Crystal & Space group & Theory & Remark & Result \\
\hline
AgInGa4Te8 & C2 & r2SCAN + spin-orbit coupling & The undoped crystal's own electrons and holes change the coefficient by 10 μV/K or more up to 10¹⁸ per cm³ at 600 K and up to 10¹⁹ at 900 K, and the second set's often at heavier doping and lower temperature too. Those values, of which some even have their sign reversed, hang on the gap, and on giving electrons and holes the same relaxation time. r2SCAN usually makes a gap too narrow. HSE06 gives these bands a gap of 0.75 eV & intrinsic carrier concentration at room temperature 1.3e+15 cm^-3; intrinsic carrier concentration at 600 K 3.3e+17 cm^-3; intrinsic carrier concentration at 900 K 3.1e+18 cm^-3 \\
AgMgGaSe$_3$ & No. 8 & r2SCAN + spin-orbit coupling & The undoped crystal's own electrons and holes change the coefficient by 10 μV/K or more up to 10¹⁹ per cm³ at 900 K, and the second set's often at heavier doping and lower temperature too. Those values hang on the gap, and on giving electrons and holes the same relaxation time. r2SCAN usually makes a gap too narrow. HSE06 gives these bands a gap of 1.30 eV & intrinsic carrier concentration at 600 K 1.8e+16 cm^-3; intrinsic carrier concentration at 900 K 4.1e+17 cm^-3 \\
Nb$_2$PdSe$_2$S$_4$ & No. 12 & r2SCAN + spin-orbit coupling & The undoped crystal's own electrons and holes change the coefficient by 10 μV/K or more up to 10²¹ per cm³ at 300 K, up to 10²¹ at 600 K and up to 10²¹ at 900 K, and the second set's often at heavier doping and lower temperature too. Those values, of which some even have their sign reversed, hang on the overlap, and on giving electrons and holes the same relaxation time. r2SCAN can close a real gap & intrinsic carrier concentration at room temperature 7.5e+20 cm^-3; intrinsic carrier concentration at 600 K 7.6e+20 cm^-3; intrinsic carrier concentration at 900 K 8e+20 cm^-3 \\
SmAlGe & I41md & HSE06 hybrid DFT & - & intrinsic carrier concentration at room temperature 4e+19 cm^-3; intrinsic carrier concentration at 600 K 8.5e+19 cm^-3; intrinsic carrier concentration at 900 K 1.7e+20 cm^-3 \\